Computed values

With HSE06 + transition-state theory with a kT/h prefactor, we obtain for intact Ge–Ge bond close to the GeO$_{2}$/Ge(001) interface (1.1 Å into the Ge from interface 1, total charge 0, reaction: Ge-Ge + H2 → Ge-H + H-Ge) (remark: one path at one site in one model; the reactants have a lower arrangement; not checked against measurements) a log10 of the zero-point-corrected forward rate per second (at 125 °C) of -14.1 and a log10 of the zero-point-corrected forward rate per second (at 400 °C) of -2.9.